DFT results

| Compound | Space group | Case | Functional | Remark | Result |
|---|---|---|---|---|---|
| La6 Pt1 Zn5 | Cmmm, #65 | - | r2SCAN meta-GGA | - | density of states within about 0.4 eV of the Fermi energy 0.786 states/eV per atom |
| Al2 Ca1 Pt7 Sr2 | R3̄m, #166 | - | DFT-LDA | - | density of states within about 0.4 eV of the Fermi energy 0.402 states/eV per atom |
| Mn2Fe4PdPtCo4 | C2/m | - | DFT (PBEsol) | - | density of states within about 0.4 eV of the Fermi energy 0.889 states/eV per atom; spin polarisation near the Fermi level -56.14 %; highest spin magnetic moment among all atomic sites 3.334 μB; MnFe₂PtCo₂–MnFe₂PdCo₂ mixing energy (Cmmm endmembers as reference) -2.728 meV per atom |
| Cr1 N7 Ti4 Zr2 | I4/mmm, #139 | titanium-site manganese (MnTi) (site 1 of 2), doped with 12.5% manganese | DFT (PBEsol) | not the ground state | density of states within about 0.4 eV of the Fermi energy 0.415 states/eV per atom; spin polarisation near the Fermi level -3.58 %; total magnetic moment per cell 7.252 μB; highest spin magnetic moment among all atomic sites 2.749 μB |
| N1 Sn1 Ti2 | P6₃/mmc, #194 | tin-site arsenic (AsSn), sublattice concentration 1/8 | DFT (PBEsol) | - | density of states within about 0.4 eV of the Fermi energy 0.651 states/eV per atom |
| Mo5 Ta6 W1 | Immm, #71 | tantalum-site scandium (ScTa) (next to 7 Mo and 1 W), doped with 16.7% scandium | optB86b-vdW | - | density of states within about 0.4 eV of the Fermi energy 0.996 states/eV per atom |
| P1 Sr2 | Fd3̄m, #227 | - | MS-PBEl | - | density of states within about 0.4 eV of the Fermi energy 0.405 states/eV per atom |
| Ag1 La2 Si2 | P4/mbm, #127 | - | DFT-LDA | - | density of states within about 0.4 eV of the Fermi energy 0.597 states/eV per atom |
| Nb2Al3Pt3 | Pmmn | - | r2SCAN+D3(BJ) | - | density of states within about 0.4 eV of the Fermi energy 0.599 states/eV per atom |
| Hf2Ta3Ge4 | P21/c | neutral Ge-on-Ta antisite (14-fold site), 36-atom cell | HSEsol | - | density of states within about 0.4 eV of the Fermi energy 0.279 states/eV per atom |
| Mn1 Ni1 | Pmma, #51 | - | DFT (PBEsol) | - | density of states within about 0.4 eV of the Fermi energy 1.452 states/eV per atom; spin polarisation near the Fermi level 9.72 %; highest spin magnetic moment among all atomic sites 0.292 μB |
| Al1 Ga1 In4 Sb6 | C2, #5 | indium-site tin (SnIn) (site 1 of 4), doped with 8.33% tin | MS1 | - | density of states within about 0.4 eV of the Fermi energy 0.403 states/eV per atom |
| Ag1 Rh1 Te4 | P2/m, #10 | neutral tellurium vacancy (VTe) (4-fold site), 24-atom supercell | DFT-LDA | - | density of states within about 0.4 eV of the Fermi energy 0.446 states/eV per atom |
| Ba1 In2 Pd1 Pt1 | P4/nmm, #129 | neutral palladium vacancy (VPd), 30-atom supercell | rev-vdW-DF2 | - | density of states within about 0.4 eV of the Fermi energy 0.576 states/eV per atom |
| NaZr2AsTe2 | R-3m | Hf substituting for Zr, 1 in 8 | DFT (PBEsol) | - | density of states within about 0.4 eV of the Fermi energy 0.301 states/eV per atom |
| IrB | Cmcm | Cu substituting for Ir, 1 in 16 | r2SCAN+rVV10 | - | density of states within about 0.4 eV of the Fermi energy 0.199 states/eV per atom |
| Ir5 La2 Ni5 | Pmmm, #47 | - | r2SCAN-L | - | density of states within about 0.4 eV of the Fermi energy 0.951 states/eV per atom |
| Mo3 N5 Ta1 W1 | P3m1, #156 | - | r2SCAN+rVV10 | - | density of states within about 0.4 eV of the Fermi energy 0.484 states/eV per atom |
| rock-salt HfC | Fm-3m | Re substituting for Hf, 1 in 16 | HSE06 hybrid DFT | - | density of states within about 0.4 eV of the Fermi energy 0.220 states/eV per atom |
| Hf1 Mo1 Rh1 Zr1 | P4mm, #99 | - | HSE12 | - | density of states within about 0.4 eV of the Fermi energy 0.557 states/eV per atom |
| Al3 Rh1 | P6₃/mmc, #194 | aluminum-site silicon (SiAl) (3-fold site), sublattice concentration 1/24 | AM05 | - | density of states within about 0.4 eV of the Fermi energy 0.262 states/eV per atom |
| Mg1 Ni4 Pt4 | I4/mmm, #139 | - | vdW-DF2 | - | density of states within about 0.4 eV of the Fermi energy 1.446 states/eV per atom; spin polarisation near the Fermi level -28.59 %; highest spin magnetic moment among all atomic sites 0.506 μB |
| Hf1 Nb1 Si6 Ti1 | Cm, #8 | neutral silicon vacancy (VSi) (next to 4 Hf, 4 Si and 1 Ti), 36-atom supercell | HSE03 | - | density of states within about 0.4 eV of the Fermi energy 0.478 states/eV per atom |
| Fe3 Si1 | Fm3̄m, #225 | iron-site rhodium (RhFe) (next to 8 Fe), sublattice concentration 1/24 | DFT (PBEsol) | - | density of states within about 0.4 eV of the Fermi energy 1.018 states/eV per atom; spin polarisation near the Fermi level 21.33 %; total magnetic moment per cell 33.44 μB; highest spin magnetic moment among all atomic sites 2.458 μB |